DFT results

1. B20 RhGe (space group P213), Sb substituting for Ge, 1 in 16: optB88-vdW (remark: doubtful: it includes the strain energy of another functional's geometry) ΔE$_{sub}$ 0.82 eV
2. ordered Hf$_{0.25}$Ti$_{1.75}$N (space group Amm2), carbon incorporated on the nitrogen sublattice (CN) (site 1 of 3), substitution level 1/8: r2SCAN meta-GGA ΔE$_{sub}$ 1.85 eV
3. NiAl (space group P4/mmm), iron incorporated on the nickel sublattice (FeNi), 1-in-16 doping, with -1% equibiaxial strain parallel to (001): GGA-PBE ΔE$_{sub}$ 0.59 eV
4. InGaZnO$_{4}$ (space group R3m), cadmium incorporated on the gallium sublattice (CdGa), substitution level 1/4: PET-OMat-S (machine-learned potential) ΔE$_{sub}$ 3.54 eV